[GGA-PBEsol] Ba3Sc2ZrS5O4 [P1] (remark: doubtful: the cell and its end members may not have kept one structure): energy of mixing from Ba3Sc2ZrO9 and Ba3Sc2ZrS9 in the P-3m1 structure = -116.1 meV/atom